First-principles data

With r2SCAN+rVV10, we obtain for tetragonal NbZrN(100) surface (P4/nmm) (4.9 Å film) a workfunction of 3.27 eV.
With r2SCAN, we obtain for V_Au^{0} in rhombohedral AuPd2RhMg4 (R-3m) (32-atom cell) a greatest distance moved by any host atom of 0.062 Å.
With HSE06, we obtain for V_Ti^{0} (site 4 of 5) in monoclinic Ti6Zr2Si7Ge (Cm) (32-atom cell) an electronic density of states near the Fermi level (within about 0.4 eV) of 0.329 states/eV per atom.
Calculations on the (010) surface of SrZnSn2 (P21/m) (6.8 Å film) with r2SCAN+SOC yield an electronic density of states near the Fermi level (within about 0.2 eV) of 0.553 states/eV per atom.
With MS0, we obtain for a sheet of WSTe an IP of 5.08 eV.
Calculations on the (101) surface of CaLaCo4As4 (P4/mmm) (11.1 Å film) with PBEsol yield an electronic density of states near the Fermi level (within about 0.2 eV) of 0.714 states/eV per atom, a spin polarization around the Fermi energy of 13.88 % and a largest on-site spin moment of 0.469 μB.
With TASK, we obtain for Cl substituting for S (next to 4 Cd) in CdZnSSe (P3m1) (25% Cl) (remark: doubtful) a M_tot per cell of 0.156 μB and a largest on-site spin moment of 0.031 μB.
With HSE06, we obtain for full-Heusler AlCo2Mn(110) surface (4.0 Å film) (remark: doubtful: it includes the strain energy of another functional's geometry) a surface energy per unit area of 1.98 J m-2.
Calculations on Ca_Cu^{0} (4-fold site) in tetragonal ZnCu3Ca2Ge4 (P-4m2) (30-atom cell) with PBEsol yield an electronic density of states near the Fermi level (within about 0.4 eV) of 0.323 states/eV per atom.
Calculations on rhombohedral Pt3Te8(0001) surface (R-3) (10.8 Å film) with HSE06 (remark: doubtful: it includes the strain energy of another functional's geometry) yield a surface energy per unit area of 0.33 J m-2.
Calculations on tetragonal Co3FeSc4(100) surface (I4/mmm) (4.3 Å film) with HSE06 yield a magnetic moment per atom of 0.43 μB per atom.
With PBEsol, we obtain for Cr3Se8 (R-3) an a-axis lattice constant of 8.392 Å and a unit cell dimension c of 10.63 Å.
With PBEsol, we obtain for a neutral Zn vacancy in Hg2ZnO3 (Cmc21) (36-atom cell) (remark: doubtful: the moment doesn't fit the electron count, so bands are partly filled on this k-mesh) a M_tot per cell of 0.727 μB and a largest on-site spin moment of 0.116 μB.
With r2SCAN, we obtain for Mg_Ti in triclinic VTiMnSe4 (P1) (1 in 4) a ΔE_sub of 1.09 eV.
Calculations on NbW2Rh3Al6 (Cmmm) with PBEsol yield a volume of 14.4 Å³ per atom.
With PBE0, we obtain for rhombohedral AgK2Fr3Sb2 (R-3m) a calculated largest energy gap near the Fermi level of 1.913 eV and a calculated energy gap between occupied and unoccupied states of 1.913 eV.
With r2SCAN+D3(BJ), we obtain for a neutral S vacancy (site 1 of 2) in VS2N3Br2 (P-1) (32-atom cell) (remark: doubtful: differences from other cells or methods may come from unequal k-meshes, smearings or other settings) a largest on-site spin moment of 1.282 μB.
With PBEsol, we obtain for tetragonal AuNa3O2(100) surface (P42/mnm) (9.7 Å film) a calculated minimum direct band gap of 1.506 eV.
With MACE-MPA-0 (machine-learned potential), we obtain for tetragonal VCsN2 (I41/amd) a volume of 18.5 Å³ per atom.
With HSE06, we obtain for Y_Sb in rhombohedral Sb (3.12% Y) an electronic density of states near the Fermi level (within about 0.4 eV) of 0.119 states/eV per atom.
Calculations on V_Ba^{0} in rhombohedral Cr2ZnBaO8 (R-3) (48-atom cell) with HSE06 yield a calculated largest energy gap near the Fermi level of 3.267 eV, a calculated energy gap between occupied and unoccupied states of 0.017 eV, a M_tot per cell of 2 μB and a largest on-site spin moment of 0.173 μB.
With PBEsol, we obtain for Nb2Mo2AlC3 (P63/mmc) an electronic density of states near the Fermi level (within about 0.4 eV) of 0.466 states/eV per atom, a GH of 132.9 GPa, a Hill Young's modulus EH of 336.3 GPa, an elastic constant C11 of 448.1 GPa, an elastic constant C12 of 145.7 GPa and an elastic constant C13 of 146.9 GPa.
With vdW-DF3-opt2, we obtain for tetragonal NiPtW (I4mm) an electronic density of states near the Fermi level (within about 0.2 eV) of 0.857 states/eV per atom and a mean Fermi speed of 3.897 10⁵ m/s.
Calculations on monoclinic Zr3Sr2O8 (C2/m) with PBEsol yield a volume of 15.1 Å³ per atom.